## wurtzite AlN (P63mc), Sc on Al's site next to a vacancy of Al, charge -1, spin 1, about Cs symmetry, nucleus: N with 2 Al at 1.79 Å and 1 Sc at 1.96 Å, 3.29 Å from the atom with the most spin
HSE06 results
principal ¹⁴N hyperfine value (smallest in size): 2.35 MHz
principal ¹⁴N hyperfine value (middle in size): 2.81 MHz
principal ¹⁴N hyperfine value (largest in size): 11.4 MHz
core-polarization part of the isotropic ¹⁴N hyperfine coupling: -3.08 MHz